Computed values

WMo2ReB8 in #6 by DFT (PBEsol) -> density of states N(E) averaged over approximately E_F ± 0.4 eV 0.255 states/eV per atom, energy relative to the composition-weighted average of MoWB4 and ReMoB4 in their R3m forms -5.926 meV/atom
RbO8 in #12, neutral point defect Va_Rb, 36-atom cell by r2SCAN-L (remark: doubtful: the average over energy may be far from the value at the Fermi level itself, and can even change the other way) -> density of states N(E) averaged over approximately E_F ± 0.4 eV 0.343 states/eV per atom
AlAg3 in #15, neutral point defect Al_Ag (next to 9 Ag and 3 Al), 32-atom cell by N12 -> density of states N(E) averaged over approximately E_F ± 0.4 eV 0.272 states/eV per atom
In6YLa5 in #71 by WC -> density of states N(E) averaged over approximately E_F ± 0.4 eV 0.753 states/eV per atom
RuRh4Al5 in P4/mmm, Pd substituting for Ru, 1 in 4 by SOGGA11 -> density of states N(E) averaged over approximately E_F ± 0.4 eV 0.239 states/eV per atom
In3Cu8Hf in #1, neutral point defect Va_In (next to 12 Cu, 3 Hf and 1 In), 36-atom cell by r2SCAN meta-GGA -> density of states N(E) averaged over approximately E_F ± 0.4 eV 0.273 states/eV per atom
NbHf2Al4C6 in #166 by r2SCAN meta-GGA -> density of states N(E) averaged over approximately E_F ± 0.4 eV 0.174 states/eV per atom
ZnRh3 in #194, neutral point defect H_i, 24-atom cell by vdW-DF3-opt1 -> density of states N(E) averaged over approximately E_F ± 0.4 eV 1.177 states/eV per atom
CuTi3 in #221 by r2SCAN meta-GGA -> density of states N(E) averaged over approximately E_F ± 0.4 eV 1.392 states/eV per atom
Y3Si2 in #127 by DFT (PBEsol) -> density of states N(E) averaged over approximately E_F ± 0.4 eV 0.831 states/eV per atom, G_VRH 49.87 GPa, Young's modulus E in the Hill approximation 124.1 GPa, elastic modulus C11 167.5 GPa, elastic modulus C12 42.44 GPa, elastic modulus C13 49.84 GPa
Pt3Al in P4/mbm by SG4 -> density of states N(E) averaged over approximately E_F ± 0.4 eV 0.537 states/eV per atom
MoCo2Al in P4/mmm by r2SCAN meta-GGA -> density of states N(E) averaged over approximately E_F ± 0.4 eV 0.513 states/eV per atom